Calculated properties

formula; symmetry; system; theory; remark; result
bare W(110) slab; -; "reaction ZrCp(NMe2)3 → C11H22N3Zr* + H* (by C-H scission; ZrCp(NMe2)3 = (cyclopentadienyl)tris(dimethylamido)zirconium), 1.13 nm² cell"; r2SCAN+rVV10; "this method missed its lab check on barriers; crowded by its periodic images"; apparent barrier (transition state vs. separated reactants) -3.52 eV
low-density amorphous InGaZnO4 (4.75 g/cm³); -; "O atom (neighbours Zn at 2.01 Å (which has 3 O), Ga at 2.03 Å (3 O), In at 2.16 Å (5 O), In at 2.40 Å (6 O); 2.63 Å from the defect) at an O vacancy holding one H (charge -1; as H on metal; the missing O was bonded to 2 Ga and 1 Zn; nearest metals Zn at 1.7 Å, Ga at 1.7 Å, Ga at 2.9 Å, Ga at 3.5 Å and In at 3.8 Å)"; LAK ΔSCF on r2SCAN geometries; "not checked against measurements; a learned potential made the glass; metals trap two of the electrons, and in HSE06 such forms are almost never as stable as charge +1; without the cell's charged background, about 0.2 eV higher per unit of positive charge"; O 1s core-level binding energy shift relative to the O average in the defect-free film -0.38 eV
O at an interstitial site in amorphous In-Ga-Zn oxide (In:Ga:Zn = 2:1:1 at. ratio); -; at a site where it rests at charge 0 as a peroxide ion, with O bonded to Ga at 2.01 Å, In at 2.18 Å, and O bonded to In at 2.20 Å, In at 2.21 Å, In at 2.60 Å, Fermi level at the conduction band minimum, against ½O2; HSE06 (relaxed in HSE06); "a learned potential made the glass; not checked against measurements, and a related check on crystals missed; one site in one model"; "E_f (q = 0) 0.95 eV; E_f (q = -1) 0.55 eV; E_f (q = -2) -0.32 eV"
gas-phase dissociative electron attachment e⁻ + AsH2Et → AsH2 + C2H5⁻; -; -; r2SCAN-D4//ωB97X-D3(BJ); not checked against measurements; thermodynamic threshold energy at 0 K 2.77 eV
a single Mo adatom on Mo(110) with Mg in a quarter of its top layer; -; -; PBEsol; "the same calculation in r2SCAN+rVV10 missed its lab check on metal adatoms; the added element's arrangement is assumed"; E_ads (vs. isolated atom, negative = bound) -6.015 eV
rearranged NH2/NH-functionalized a-Si3N4 surface; -; one impact of a neutral 25 eV Ar atom, incident along the normal, on a line that passes 1.32 Å from N 3.1 Å below the top and 1.86 Å from N 2.8 Å below the top, slab at 0 K; r2SCAN molecular dynamics; "not checked against measurements; one trajectory, not a mean; a learned potential made the glass"; number of target bonds broken and not re-formed 0.00
reaction SiCH3* + H* → CH4* + Si* on Ru/Si-terminated CsCl-type RuSi(110); -; -; r2SCAN+rVV10//rev-vdW-DF2; not checked against measurements; surface reaction energy ΔE, each adsorbate in its own cell 0.65 eV
a Si vacancy near the interface of SiO2 on the polar faces of 4H-SiC; -; 0.7 Å into the 4H-SiC from interface 1, the Si face, (0001), of 4H-SiC against SiO2, at a site bonded to 3 C + 1 O; HSE06; "one site in one model; a metastable level; the defect moves or rebonds away from this site; includes a wider rearrangement of the stack; its rebonding leaves an atom further out short of a bond; a broken-symmetry spin state; this method missed its lab check; includes rebonding"; "fixed-geometry -1 → 0 level above the valence-band edge of 4H-SiC 1.12 eV; lattice relaxation energy following the vertical -1 → 0 transition 1.39 eV; mass-weighted structural difference between the equilibrium geometries in charge states 0 and -1 23.1 amu^½ Å"
cubic trinickel aluminide; Pm-3m; boron trapped by the aluminum vacancy, B next to 8 Ni; r2SCAN; run without spin, though r2SCAN would give the crystal moments; "net Bader charge of boron -0.12 e; V_Bader(B) 8.7 Å3"
the reaction CHOH* → CH* + OH* on Ni/Si-terminated NiSi(111); -; -; harmonic transition-state theory on rev-vdW-DF2; this method missed its lab check on barriers; "log10(k1/s⁻¹), forward step, T = 200 °C 12.5; log10(k1/s⁻¹), forward step, T = 300 °C 12.6; log10(k1/s⁻¹), forward step, T = 400 °C 12.7; 300 °C reverse rate constant per site at unit coverages, log10(k/s⁻¹) -3.5"
a-InGaZnO (In:Ga:Zn = 4:2:3); -; O atom (bonded to 3 In at 2.03 to 2.18 Å), defect-free, quenched sample 6; r2SCAN with semicore states; "such values missed their lab check; a learned potential made the glass"; oxygen-17 quadrupolar coupling C_Q 5.12 MHz
glassy HfSiO4; -; one Ar atom, at one cell's bottleneck, in a ring of 2 Hf, 6 Si and 8 O atoms, centred 1.48 Å from the nearest atom of the undisturbed glass, closest contact Ar to O 2.48 Å, at the transition state; r2SCAN+rVV10; "a learned potential made the glass; bonds of the glass change"; "harmonic wavenumber ν̃ of the highest-frequency guest mode in a rigid glass matrix 260 cm-1; harmonic wavenumber ν̃ of the 2nd highest guest mode in a rigid glass matrix 160 cm-1"
H/Si0.5Ge0.5(100)-(2×1) (1 H per dimer atom) + HCl (0.8 nm⁻²); -; recoil ejection of Cl from the surface, kick along the outward normal to the Cl atom, which has 1 Cl-Si bond to the surface and is outermost, 1.22 nm² cell at 0 K; HSE06 on r2SCAN geometries; not checked against measurements; E_removal (neutral Cl to infinite separation, unrelaxed) 4.17 eV
bare RuAl (110) substrate; -; "O atom (in C5CrO5; bonded to C and Cr) of reacted Cr(CO)6 (split into C5CrO5 (on Al and Ru) and CO (on Al and Ru)), coverage 1.00 per nm²"; PBEsol ΔSCF on r2SCAN+rVV10 geometries; "not checked against measurements; other products may be lower"; O 1s core-electron binding energy shift (ΔCEBE) relative to O bound to C in an isolated Cr(CO)6 molecule once the adsorbate-free substrate's work function is added -3.97 eV
single Mn adatom on a free-standing pristine hexagonal SiO2 bilayer; -; -; HSE06+rVV10 on r2SCAN+rVV10 geometries; not checked against measurements; penetration barrier through the sheet from the landing site 1.20 eV
Si3N4 on the polar faces of Al0.25Ga0.75N; -; mean line of the regular N atoms inside the amorphous Si3N4 in a stack; r2SCAN ΔSCF on HSE06 geometries; "one small model of the interface; includes this model's interface dipole"; core-level shift (CLS) of N 1s from its mean binding energy at interior sites of the Al0.25Ga0.75N 0.19 eV
gas-phase reaction SeH(iBu) → SeH2 + Me2C=CH2; -; -; ωB97M-V//PBE0-D3(BJ); not checked against measurements; "molar enthalpy of reaction, Δ_rH_m, at 298 K 66.0 kJ mol⁻¹; G(products) − G(reactants) at 298 K and 1 bar 22 kJ mol⁻¹; G(products) − G(reactants) at 500 K and 1 bar -8 kJ mol⁻¹; G(products) − G(reactants) at 700 K and 1 bar -39 kJ mol⁻¹"
amorphous SiOCN with 11% H (modelled as Si40O40N18C10H14); -; reaction Si-O + H2 → Si-H + H-O of one molecule with one Si-O bond, mean over 3 typical bonds; r2SCAN+rVV10; "this method missed its lab check on reaction energies; the glass is a bond-switching model; at some sites the attacked bond doesn't fully break"; ΔEr with respect to the isolated gas molecule and the empty glass host (exothermic if < 0) 1.99 eV
reaction PdOF(g) + e⁻ → PdO⁺(g) + F(g) + 2e⁻; -; -; r2SCAN-D4//ωB97X-D3(BJ); not checked against measurements; thermodynamic threshold energy at 0 K 12.99 eV
tetragonal GeSi3; P-4m2; K at an interstitial site (K(i)), an ordered alloy; HSE06 + a hydrogenic model with r2SCAN's band mass; "a lower state may be missing; this method missed its lab check"; "ε(0/+) − Ev 0.90 eV; Ec − ε(0/+) 0.03 eV"
wurtzite aluminium nitride; P63mc; P on the Al site (P(Al)), charge +1, spin 1/2, about Cs symmetry, nucleus: Al with 4 N at 1.88 to 1.90 Å, 5.18 Å from the atom with the most spin, mean of 2 alike; r2SCAN on HSE06 geometries; this charge is never the stable one; "²⁷Al quadrupolar coupling constant 1.80 MHz; N↑ − N↓ in the atom's Voronoi cell 0.004 electrons"
Si(110)–SiO2 interface; -; "O atom (bonded to 2 Si at 1.63 to 1.64 Å with an angle of 125°; 2.5 Å from the defect's centre; 1.1 Å into the amorphous SiO2 from the interface) at interstitial H (charge +1; 1.4 Å into the Si from the interface) in a stack"; r2SCAN ΔSCF on HSE06 geometries; "atoms' shifts narrowly missed their lab check; one small model of the interface"; defect-induced shift in the O 1s binding energy of the same atom 0.68 eV
silicon (100) surface in the 2×1 reconstruction with one hydrogen atom bonded to each dimer atom; -; "surface Si atom (bonded to 3 Si, and to Ru of the adsorbate; level with the adsorbate-free surface's top heavy atom) beside the adsorbed product of the step Si-H* + Ru(EtCp)(dmpd) → Si-Ru(EtCp)* + Hdmpd (dmpd = 2,4-dimethylpentadienyl), coverage 0.85 per nm²"; r2SCAN on r2SCAN+rVV10 geometries; the product may have lower forms; "ground-state q_Bader(Si) 0.12 e; Bader charge on Si in the core-hole state, including the charge of the hole -1.26 e"
an isolated pair of neutral S and Mn atoms; -; lowest electronic state found, spin-unrestricted; scalar-relativistic LDA; unlike r2SCAN's; "number of excess majority-spin electrons at a distance of 1 Å 1; number of excess majority-spin electrons at a distance of 1.1 Å 3; number of excess majority-spin electrons at a distance of 1.2 Å 1; number of excess majority-spin electrons at a distance of 1.3 Å 1"
bare Co(0001); -; "surface Co atom (bonded to 9 Co, and to N of the adsorbate; 0.2 Å above the adsorbate-free surface's top heavy atom; one of 2 alike) beside the adsorbed product of the step SiMe3* → SiMe2* + Me* (earlier: SiMe3(NMe2) dissociates at its bond to NMe2), coverage 1.19 per nm²"; RPBE ΔSCF on r2SCAN+rVV10 geometries; "its lab check passed, but had no case like this; its calibration, in a metal, may not carry over; the product may have lower forms; about the mean of a spin-split line"; Co 2p3/2 core-level binding energy relative to EF (calibrated against one experimental peak) 778.19 eV
gas-phase dissociation InMe(NiPr2) → InMe + NiPr2; -; -; ωB97M-V//ωB97X-D3(BJ); not checked against measurements; bond dissociation energy (BDE) at 0 K 1.03 eV
4H-carborundum; P63mc; defect pair of H at an interstitial site and B on the C site (H(i)–B(C)), 4H polytype, charge -1, spin 1/2, on the quasi-cubic site of C, about Cs symmetry, nucleus: H with 1 B at 1.31 Å and 2 Si at 1.68 to 1.70 Å, part of the defect and with the most spin; HSE06; this charge is never the stable one; "¹H isotropic hyperfine coupling constant 164 MHz; T(¹H) (A∥ = A_iso + 2T) 6.87 MHz; N↑ − N↓ in the atom's Voronoi cell 0.159 electrons; atomic s spin population ρs (PAW sphere) 0.041 electrons; local p-channel spin population (PAW-sphere projection) 0.004 electrons"
isolated system of one neutral lutetium atom and one neutral thallium atom; -; lowest electronic state found, classical scattering by the repulsive part of the potential, by centre-of-mass energy; scalar-relativistic Hartree-Fock; not checked against measurements; "momentum-transport cross section for collisions at 100 eV 5.87 Å²; momentum-transport cross section for collisions at 300 eV 3.77 Å²; momentum-transport cross section for collisions at 1000 eV 2.22 Å²; momentum-transport cross section for collisions at 3000 eV 1.30 Å²"
gas-phase reaction SiF3(Me-amd) → SiF3 + Me-amd; -; Me-amd: N,N'-dimethylacetamidinato; a collision-limit estimate on CCSD(T)//PBE0-D3(BJ); "not checked against measurements; the program warned about an electronic state"; "upper bound on log10(k∞/s⁻¹) at 200 °C -32.6; upper bound on log10(k∞/s⁻¹) at 300 °C -23.4; upper bound on log10(k∞/s⁻¹) at 400 °C -17.0"
the aqueous reaction SiF2(CH2SiH3)2 + H2O → SiH3(CH3) + SiF2(OH)(CH2SiH3); -; undissociated molecules at 1 mol/L in pure water, no explicit solvent; PBE0-D3(BJ)/SMD//B3LYP-D4; checked against only a few measurements; Gibbs free energy change for the reaction at 25 °C -87.2 kJ mol⁻¹
one K atom on free-standing monolayer 1H-MoTe2 with one Te vacancy in the upper face; -; -; r2SCAN+rVV10; not checked against measurements; "activation energy for passing through the sheet from above, starting from the landing site 5.58 eV; through-sheet diffusion barrier from below, starting at the landing site 5.01 eV"
IrCp adsorbed on Si-terminated IrSi(011) (axes b < a < c); -; -; r2SCAN+rVV10//rev-vdW-DF2; the same calculation in rev-vdW-DF2 missed its lab check; ΔEf (vs. Ir(s), CH4(g), H2(g)) 5.08 eV